First-principles data

Cu (Fm-3m), cleavage through a sheet of Ag on Cu sites in the (111) plane, 9.04 Ag per nm² or 1 per 2 primitive cells of the plane, neutral cell, cut between atomic planes 2.06 Å apart by r²SCAN+rVV10 on r²SCAN geometries (remark: not checked against measurements) → change in rigid work of separation per Ag atom relative to the pure crystal -0.40 eV, rigid-block cohesive strength estimated at the separation of maximum traction in r2SCAN 19.7 GPa, relative change in cohesive strength vs. the pure crystal (estimated at the r2SCAN peak-stress separation) -18.1 %